Calculated properties

TaAsCl (P-3m1, No. 164) was studied in PET-OMat-S (machine-learned potential) (remark: doubtful: it includes the strain energy of another functional's geometry), where its enthalpy of formation equals -0.48 eV atom⁻¹.

Within MACE-MPA-0 (machine-learned potential), In2GaSbN4 (P3m1) is found to have an enthalpy of formation of 0.13 eV atom⁻¹.

Within PET-MAD-S 1.6+D3(BJ) (machine-learned potential), Ga3AsSb2 (Imm2) is found to have an enthalpy of formation of -0.28 eV atom⁻¹.

Within SevenNet-0 (machine-learned potential), Sr2NbRuO6 (P4/mcc) is found to have an enthalpy of formation of -2.38 eV atom⁻¹.

Within PET-OMat-S (machine-learned potential), ordered Ti0.25Zr0.5Hf0.25Si (Pmm2, No. 25) is found to have an enthalpy of formation of -0.52 eV atom⁻¹.

Within PET-OMAD-S (machine-learned potential), ordered ZnTe0.75S0.25 (Cm, No. 8) (ordered P1 structure with 46% unlike-atom pairs) is found to have an enthalpy of formation of -0.47 eV atom⁻¹.

Within PBEsol+D3(BJ), InAgCl4 (C2/m, No. 12) (remark: doubtful: it includes the strain energy of another functional's geometry) is found to have an enthalpy of formation of -0.96 eV atom⁻¹.

Zr2CN (Pmmn, No. 59) was studied in SCAN (remark: doubtful: it includes the strain energy of another functional's geometry), where its enthalpy of formation equals -1.39 eV atom⁻¹.